Computed values

crystal	space group	method	result
ordered Mg<sub>0.125</sub>Cd<sub>0.875</sub>O	P3m1	HSE06	density 6.22 g/cm³; energy above competing phases 33 meV/atom
joséite-A (Bi<sub>4</sub>TeS<sub>2</sub>)	-	r2SCAN+rVV10, with independent particles	film's extinction coefficient k at 193 nm 1.51; film's refractive index n at 193 nm 0.94
BeHg<sub>3</sub>Te<sub>4</sub>	P-43m	r2SCAN	lattice thermal conductivity along a at 300 K by the Boltzmann equation in r2SCAN 0.95 W/(m K); lattice thermal conductivity along b at 300 K by the Boltzmann equation in r2SCAN 0.95 W/(m K); lattice thermal conductivity along c at 300 K by the Boltzmann equation in r2SCAN 0.95 W/(m K); free path beyond which half of the heat is carried at 300 K by the Boltzmann equation in r2SCAN 48.6 nm; mean lattice thermal conductivity with one isotope of each element at 300 K by the Boltzmann equation in r2SCAN 0.96 W/(m K); share of the heat-carrying phonons' scattering that is by four-phonon collisions at 300 K by the Boltzmann equation in r2SCAN 34.7 %
VZr<sub>11</sub>O<sub>24</sub>	P1	r2SCAN	lowest optical vibration at Γ 94 cm⁻¹